Simulation summary

| Crystal | Case | Theory | Remark | Energy required to remove the adatom from the surface to vacuum as a free atom [eV] |
|---|---|---|---|---|
| single Rh adatom on Si0.5Ge0.5(100)-(2×1), with one H on each dimer atom | adsorbate–surface reactions permitted | HSE06+D3(BJ)//r²SCAN+rVV10 | the same calculation in r2SCAN+rVV10 missed its lab check; an atom lies within the surface; it reacts with the surface, and a lower structure may well be missing | 4.30 |
| isolated Pt adatom on O-terminated TiN(111) (a full O monolayer in place of the next N layer) | no reaction with the surface | r²SCAN+rVV10 | this method missed its lab check; rests on an intact structure that is metastable against reacting with the surface; an idealized termination | 1.79 |